First-principles data

Task: estimate the PBE result for TaCr4C5 (space group R-3m) (spins alternating (11-20) planes).
Answer: electronic density of states near the Fermi level (within about 0.4 eV) 0.726 states/eV per atom and largest single-site spin moment (m_max) 1.057 μ_B

Q: What does PBE give for GeSi7C7Sn (space group P3m1) (+1% uniaxial strain along [0001], other dimensions held)?
A: The electronic density of states near the Fermi level (within about 0.4 eV) is 0.143 states/eV per atom.

Q: What does PBE give for Hf5CrN6 (space group P4/mmm)?
A: The electronic density of states near the Fermi level (within about 0.4 eV) is 0.313 states/eV per atom, the spin polarization ratio near the Fermi energy is 5.99 % and the largest single-site spin moment (m_max) is 3.036 μ_B.

Q: What does PBEsol give for CoNiSi4 (space group R-3m) (+2% biaxial strain in the (10-10) plane)?
A: The electronic density of states near the Fermi level (within about 0.4 eV) is 0.220 states/eV per atom, the E_strained − E_unstrained is 9.620 meV/atom and the average in-plane stress (tensile positive) is 5.883 GPa.

Q: What does PBE give for AgCu2Sb (space group P3m1) (+0.75% uniaxial strain along [11-20])?
A: The electronic density of states near the Fermi level (within about 0.4 eV) is 0.368 states/eV per atom, the E_strained − E_unstrained is 0.114 meV/atom and the applied uniaxial stress (σ > 0 for tension) is 0.230 GPa.

Q: What does PBEsol give for ordered W0.5Mo0.5S2 (space group Pm) (+2.4% biaxial strain in the (001) plane, other dimensions held)?
A: The electronic density of states near the Fermi level (within about 0.4 eV) is 0.329 states/eV per atom.

Q: What does PBE+D3(BJ) give for Pd2Te2SeS (space group P3m1) (P3m1 order with 50% unlike pairs)?
A: The electronic density of states near the Fermi level (within about 0.4 eV) is 0.418 states/eV per atom.

Q: What does PBE+D3(BJ) give for NbSn3S8 (space group P-6m2) (on the lattice of NbSn3Se8) (remark: doubtful)?
A: The electronic density of states near the Fermi level (within about 0.4 eV) is 0.365 states/eV per atom.

Q: What does MS2 give for MnCuZnAl (space group P4mm)?
A: The electronic density of states near the Fermi level (within about 0.4 eV) is 0.409 states/eV per atom, the spin polarization ratio near the Fermi energy is -22.11 % and the largest single-site spin moment (m_max) is 2.960 μ_B.

Task: estimate the SCAN result for HfNb2N3 (space group C2/m) (on the lattice of TaNb2N3).
Answer: electronic density of states near the Fermi level (within about 0.4 eV) 0.303 states/eV per atom

Q: What does PBEsol give for RuCo2PtSi8 (space group P4/mmm)?
A: The electronic density of states near the Fermi level (within about 0.4 eV) is 0.308 states/eV per atom.

Task: estimate the PBE result for IrCo4Al7 (space group Pmmm) (+0.5% biaxial strain in the (001) plane).
Answer: electronic density of states near the Fermi level (within about 0.4 eV) 0.638 states/eV per atom, E_strained − E_unstrained 0.789 meV/atom and average in-plane stress (tensile positive) 1.787 GPa